Computed values

The (1 0 0) surface of CdHg₄STe₄ (Imm2) (9.0 Å thick film) was studied in r²SCAN, where its surface formation energy equals 0.17 J/m2. Within HSE06, the (1 0 0) surface of InTe₄Y₅ (I4/m) (9.6 Å thick film) (remark: doubtful: it includes the strain energy of another functional's geometry) is found to have a surface formation energy of 0.77 J/m2. The (101̄1) surface of Au₂Sn₃ (R3̄c) (11.7 Å thick film) was studied in HSEsol+SOC (remark: doubtful: it includes the strain energy of another functional's geometry), where its surface formation energy equals 0.60 J/m2. Within PBEsol, the (112̄0) surface of C₂NTa₄ (R3̄m) (7.8 Å thick film) is found to have a surface formation energy of 3.41 J/m2. The (1 0 0) surface of Bi₂CaF₈ (I4/mmm) (8.4 Å thick film) was studied in r²SCAN+SOC (remark: doubtful: it includes the strain energy of another functional's geometry), where its surface formation energy equals 0.31 J/m2. Within PBEsol, the (1 0 0) surface of Ba₂CaS₃ (Immm) (4.3 Å thick film) is found to have a surface formation energy of 0.55 J/m2. The (0 0 1) surface of N₄Ti₃V₂ (C2/m) (12.4 Å thick film) was studied in HSE06 (remark: doubtful: it includes the strain energy of another functional's geometry), where its surface formation energy equals 2.74 J/m2. Within HSE06, the (0 1 0) surface of CsInP₂Zn (C2/m) (6.2 Å thick film) is found to have a surface formation energy of 0.50 J/m2. Within PBEsol, the (11-20) surface of Hf3ZrBi2P2 (P3m1) (3.8 Å film) is found to have a surface formation energy of 1.24 J/m2. The (0001) surface of Pd (R3̄m) (6.8 Å thick film) was studied in HSE06 (remark: doubtful: it includes the strain energy of another functional's geometry), where its surface formation energy equals 1.22 J/m2. Measurements on Pd (fcc, Fm-3m) find a mean surface energy of 2.1 J/m². Within HSE06, the (112̄0) surface of ILaNiO₆ (P312) (10.4 Å thick film) is found to have a surface formation energy of 1.52 J/m2. Within EAM (force field), the (100) surface of MoFePtNi (I-4m2) (3.6 Å film) is found to have a surface formation energy of 2.32 J/m2. Within BEEF-vdW, the (1 1 0) surface of AgCuLa₂ (Pmc2₁) (7.3 Å thick film) (remark: doubtful: it includes the strain energy of another functional's geometry) is found to have a surface formation energy of 0.95 J/m2. The (1 0 0) surface of C₂Ge₃Si₄Sn (Imm2) (3.5 Å thick film) was studied in GAM (remark: doubtful: it includes the strain energy of another functional's geometry), where its surface formation energy equals 0.50 J/m2. Within PET-OMat-S (machine-learned potential), the (100) surface of LaTiAlGe2 (I-4m2) (4.1 Å film) is found to have a surface formation energy of 1.20 J/m2. Within SCAN+rVV10, the (001) surface of NbPt2Pd6 (C2/m) (11.8 Å film) (remark: doubtful: it includes the strain energy of another functional's geometry) is found to have a surface formation energy of 1.96 J/m2. The (0 0 1) surface of Au₂Cu (I4/mmm) (17.2 Å thick film) was studied in r²SCAN+rVV10 (remark: doubtful: it includes the strain energy of another functional's geometry), where its surface formation energy equals 1.11 J/m2. Within MS0, the (0 0 1) surface of MgO₅Si₂ (Cmcm) (19.2 Å thick film) (remark: doubtful: it includes the strain energy of another functional's geometry) is found to have a surface formation energy of 0.88 J/m2. The (110) surface of Zr2Zn3 (Fdd2) (7.7 Å film) was studied in r²SCAN, where its surface formation energy equals 1.80 J/m2. Within HSE06, the (1 1 0) surface of AuGa₂LaPt (P4/nmm) (6.6 Å thick film) (remark: doubtful: it includes the strain energy of another functional's geometry) is found to have a surface formation energy of 1.20 J/m2. Within r²SCAN+rVV10, the (0 1 0) surface of InO₄W (P2₁/c) (7.2 Å thick film) is found to have a surface formation energy of 1.27 J/m2. Within r²SCAN+rVV10, the (1 1 0) surface of C₂Mg (P4₂/mnm) (13.9 Å thick film) is found to have a surface formation energy of 0.93 J/m2. The (1 0 0) surface of NTiV (P4/nmm) (7.5 Å thick film) was studied in r²SCAN, where its surface formation energy equals 2.89 J/m2. The (1 1 0) surface of AuC₂Na (P4/mmm) (5.3 Å thick film) was studied in r²SCAN, where its surface formation energy equals 0.21 J/m2.